When the reaction chd* → cyclo[CH2CHCHCHCHCH]* + H* on Rh(111) precovered with 1.9 (EtCp) per nm² (1.57 nm² cell, chd: 1,3-cyclohexadiene) is calculated with RPBE//rev-vdW-DF2, the forward barrier E_a,fwd, referenced to the adsorbed reactant is 0.62 eV. We ran HSE06 on r2SCAN+rVV10 geometries on polar o-Hf0.5Zr0.5O2 with 12.5% of the cations replaced by Ti ((001) film, -2% epitaxial strain, one Hf14Zr14Ti4O64 SQS supercell) (remark: not checked against measurements) and found that its calculated bandgap (counting any defect levels) is 4.7 eV. We ran ωB97M-V//ωB97X-D3(BJ) on the gas-phase dissociative electron attachment e⁻ + SbCl2(OtBu) → SbCl2⁻ + OtBu (remark: not checked against measurements; a ground state's spin is unsure) and found that its 0 K thermochemical threshold energy is 1.21 eV. We ran r2SCAN molecular dynamics on the recoil ejection of SiBr from the surface of slab of Si(100)-(2×1) with each dimer atom capped by one H and 1.7 caps per nm² subsequently exchanged for Br (COM kick to SiBr along the outward normal, 3 Si-Si bonds to slab, group's Si at depth 2.08 Å from topmost atom, A_cell = 1.18 nm², T = 0 K) (remark: this method missed its lab check on differences between elements' cohesive energies; a weaker kick already tears the group apart; the threshold for a recoil of one of its atoms alone could be quite different) and found that its threshold recoil energy (at which the Si leaves as Si) is 18.5 eV. We ran HSE06 ΔSCF on r2SCAN geometries on a Ga atom (neighbours O at 1.92, 1.93, 2.01 and 2.09 Å; H at 1.55 Å; nearest metal Ga at 2.87 Å; 1.55 Å from the defect) at interstitial H (charge -1; as H on metal; nearest metals Ga at 1.6 Å, Ga at 2.3 Å, Ga at 2.6 Å, Ga at 3.0 Å and Ga at 3.2 Å) in non-crystalline Ga-Zn oxide of metal composition Ga:Zn = 5:1 (remark: not checked against measurements; a learned potential made the glass; usually not the lowest form at this charge; without the cell's charged background, about 0.2 eV higher per unit of positive charge) and found that its Ga 2p core-level binding energy shift relative to the Ga average in the defect-free film is -0.47 eV. When an Au interstitial defect in 2H-MoSe2 is calculated with DD-RSH-CAM (remark: a lower state may be missing; a charge may not be stable; this method missed its lab check on levels), the zero-phonon line (ZPL) for hole capture at q = 0 is 1.04 eV, the relaxation energy for hole capture in charge state 0 is 0.15 eV, the E_em (radiative h⁺ capture, initial charge 0) is 0.89 eV and the FWHM at 300 K of the luminescence from hole capture by a centre of charge 0 is 0.21 eV. We ran LAK on r2SCAN geometries on an O atom (bonded to 2 Ga and 1 Zn at 1.85 to 1.98 Å) in amorphous oxide with a metal composition of In:Ga:Zn = 2:3:1 (quenched structure 4, no defects) (remark: such values missed their lab check; a learned potential made the glass) and found that its ¹⁷O C_Q is 5.29 MHz. When EtSH adsorbed on bare amorphous HfO2 (coverage 0.84 per nm², intact) is calculated with rev-vdW-DF2//r2SCAN+rVV10 (remark: not checked against measurements; one small patch, and a learned potential made the glass; at best metastable, as a reacted form is lower in r2SCAN+rVV10), the adsorption energy (negative if bound) is -1.35 eV.